First-principles data

DFT (LDA) run on Ba3SiO5 (I4/mcm), Mo_Si center, 1 out of 4 (remark: doubtful: it includes the strain energy of another functional's geometry) finished: substitution energy E_sub = 5.68 eV
MACE-MPA-0 (machine-learned potential) run on MgCd5Se2Te4 (P3m1), Sb_Te center (site 3 of 4), 1 out of 12 finished: substitution energy E_sub = 1.41 eV
DFT-r2SCAN run on NiAs-type SnCu (P6_3/mmc), Pt_Cu center, 1 out of 16 finished: substitution energy E_sub = -1.31 eV
PET-OMat-S (machine-learned potential) run on Cu3Au-type Ni3Sn, Rh_Sn center, 1 out of 8 finished: substitution energy E_sub = 1.33 eV
DFT-PBEsol run on Ga7As4Sb3 (P1), Sn_Sb center (site 1 of 3), 1 out of 6 (remark: doubtful) finished: substitution energy E_sub = 0.59 eV
DFT-r2SCAN run on Gd6FeBi2 (P-62m), Cd_Bi center, 1 out of 6 finished: substitution energy E_sub = 1.98 eV
DFT-r2SCAN run on Nb2TiSe6, P_Se center (next to 1 Nb and 2 Ti) in a sheet, 1 out of 18 (remark: doubtful) finished: substitution energy E_sub = 1.18 eV
r2SCAN+rVV10 run on Sr5Cu3 (Fmmm), Mn_Cu center (8-fold site), 1 out of 12 finished: substitution energy E_sub = 0.45 eV
SevenNet-l3i5+D3(BJ) (machine-learned potential) run on In4AlP3Sb2 (I-4m2), Ge_Sb center, 1 out of 6 finished: substitution energy E_sub = 0.16 eV
DFT-HSE06 run on LaScGa6 (P4/mmm), Zn_Ga center (next to 8 Ga, 2 La and 2 Sc), 1 out of 24 finished: substitution energy E_sub = 0.29 eV
DFT-r2SCAN run on Cu2CdSnSe2Te2 (Fmm2), I_Te center, 1 out of 8 finished: substitution energy E_sub = 0.34 eV
AM05 run on Hf8C4N (R-3m), Si_C center (site 1 of 2), 1 out of 8 (remark: doubtful: it includes the strain energy of another functional's geometry) finished: substitution energy E_sub = 2.59 eV
DFT-PBEsol run on tetragonal Zn3P2, Ir_Zn center (site 1 of 3), 1 out of 24 finished: substitution energy E_sub = 0.88 eV
r2SCAN+rVV10 run on L12 TiAl3, Ge_Al center, 1 out of 24 (remark: doubtful: it includes the strain energy of another functional's geometry) finished: substitution energy E_sub = 0.60 eV
SCAN+rVV10 run on Ge2Si3 (I4_1), Ga_Si center (next to 1 Ge and 3 Si), 1 out of 24 (remark: doubtful: it includes the strain energy of another functional's geometry) finished: substitution energy E_sub = 0.60 eV
DFT-PBEsol run on MgZn7Se2Te6 (Cm), Cu substituting for Zn (site 6 of 7), 1 in 14 (remark: doubtful: it relaxed to a cell whose proportions differ from the given one's by over 8%) finished: substitution energy E_sub = 1.23 eV
DFT-HSE06 run on Ga7P6As (Cm), Ge_P center (site 4 of 6), 1 out of 12 (remark: doubtful: it includes the strain energy of another functional's geometry) finished: substitution energy E_sub = 1.96 eV
DFT-r2SCAN run on L12 Ni3Fe, Ga_Fe center, 1 out of 8 finished: substitution energy E_sub = -0.56 eV
AM05 run on Pd2BiTe3 (P-3m1), P_Te center, 1 out of 18 (remark: doubtful: it includes the strain energy of another functional's geometry) finished: substitution energy E_sub = 0.68 eV
optB88-vdW run on InAl4P3Sb2 (R3m), Cd_In center, 1 out of 4 (remark: doubtful: it includes the strain energy of another functional's geometry) finished: substitution energy E_sub = 0.31 eV
DFT (LDA) run on Ga7AsSb6 (Imm2), Te_Sb center (site 3 of 3), 1 out of 12 (remark: doubtful: it includes the strain energy of another functional's geometry) finished: substitution energy E_sub = 0.24 eV
MACE-MPA-0 (machine-learned potential) run on SrAuBi (P6_3/mmc), As_Bi center, 1 out of 8 finished: substitution energy E_sub = -0.42 eV
DFT-PBEsol run on KAuSe (Cmcm), Zn substituting for Au, 1 in 8 finished: substitution energy E_sub = 1.18 eV
SevenNet-l3i5 (machine-learned potential) run on TaWMoP3 (R3), substitutional vanadium impurity at the Ta site, 1 out of 4 finished: substitution energy E_sub = 0.49 eV